Formula  Symmetry  Method  Result
cubic Co21Ga2B6  Fm-3m  DFT-r2SCAN  11 component of the elastic stiffness tensor in Voigt notation 321 GPa; 12 component of the elastic stiffness tensor in Voigt notation 196 GPa; 44 component of the elastic stiffness tensor in Voigt notation 111 GPa
monoclinic Ga2CrCl8  C2/m  DFT-HSE06  calculated band-gap energy 3.5 eV
trigonal NaPdTeO6  P-31c  DFT-r2SCAN  mean atoms-in-molecules (AIM) charge on Na 0.90 e; mean atoms-in-molecules (AIM) charge on Pd 1.62 e; mean atoms-in-molecules (AIM) charge on Te 3.36 e; mean atoms-in-molecules (AIM) charge on O -0.98 e
hexagonal Gd2Be2GeSi  P-6m2  DFT-r2SCAN  Js 1.63 T; spin polarization at EF -39 %